orthorhombic YScSe3(121) slab (Pnma) by r2SCAN -> ionization energy 5.93 eV
tetragonal Lu2RuCu3Si4 (P-4m2), pair: Cu Ru by PET-MAD, in a cluster expansion on structures that the potential relaxed and DFT didn't -> share of antisites at 1000 K by a learned potential's cluster expansion 75 %, ordering energy by a learned potential's cluster expansion -4 meV per atom
rhombohedral GaSiTe (R-3m) by HSE06 -> calculated band gap 1.38 eV
SmFeAl4 (P21/m) by r2SCAN (remark: 4f moments left out) -> magnetic moment 0.00 μB per atom